Computed values

At the r²SCAN+U+rVV10 level, Ruddlesden–Popper FeSr2O3F shows a crystallographic density Dx of 5.10 g/cc and an energy above the lowest-energy combination of other phases of 1 meV per atom.
At the r²SCAN level, Ir11Ni4Nb3Ti2 [No. 123] shows a crystallographic density Dx of 16.21 g/cc, an energy above the lowest-energy combination of other phases of 24 meV per atom, a cohesive energy per atom of 6.90 eV per atom and a DOS(EF) of 0.52 per eV per atom.
At the r²SCAN level, B1 CsH shows a crystallographic density Dx of 3.42 g/cc, an energy above the lowest-energy combination of other phases of -69 meV per atom and a cohesive energy per atom of 1.77 eV per atom. In experiments on CsH (Fm-3m), the density is 3.4 g/cm³ (B1) and the cohesive energy is 82.7 kcal/mol (298 K).
According to r²SCAN, Ag5TlSe3 [No. 125] has a crystallographic density Dx of 8.19 g/cc, an energy above the lowest-energy combination of other phases of 5 meV per atom and a cohesive energy per atom of 2.86 eV per atom.
According to GGA-PBEsol, NiLi2N [No. 191] has a crystallographic density Dx of 3.38 g/cc and a DOS(EF) of 0.32 per eV per atom.
According to r²SCAN, NaSbO3 [No. 63] has a crystallographic density Dx of 5.43 g/cc, an energy above the lowest-energy combination of other phases of 52 meV per atom and a cohesive energy per atom of 4.17 eV per atom. When NaSbO3 (brizziite, R-3) is measured, the density is 4.82 g/cm³ (specific gravity).
At the r²SCAN level, TcCu2O4Cl3 [No. 5] shows a crystallographic density Dx of 3.03 g/cc, an energy above the lowest-energy combination of other phases of 72 meV per atom and a cohesive energy per atom of 3.93 eV per atom.
According to r²SCAN, orthorhombic SnCsBr3 has a crystallographic density Dx of 4.17 g/cc, an energy above the lowest-energy combination of other phases of -9 meV per atom and a cohesive energy per atom of 2.95 eV per atom.
At the r²SCAN level, Ca2Pd4Zn13 [R3m] shows a crystallographic density Dx of 7.51 g/cc, an energy above the lowest-energy combination of other phases of -6 meV per atom, a cohesive energy per atom of 2.52 eV per atom and a DOS(EF) of 0.28 per eV per atom.
At the r²SCAN level, YRhTe [F-43m] shows a crystallographic density Dx of 7.72 g/cc, an energy above the lowest-energy combination of other phases of -36 meV per atom and a cohesive energy per atom of 5.19 eV per atom.
At the optB86b-vdW level, GaCsCl4 [No. 9] shows a crystallographic density Dx of 3.08 g/cc and an energy above the lowest-energy combination of other phases of 9 meV per atom.
At the r²SCAN level, IrU2C2 [No. 139] shows a crystallographic density Dx of 15.04 g/cc, an energy above the lowest-energy combination of other phases of -32 meV per atom, a cohesive energy per atom of 7.12 eV per atom and a DOS(EF) of 0.67 per eV per atom.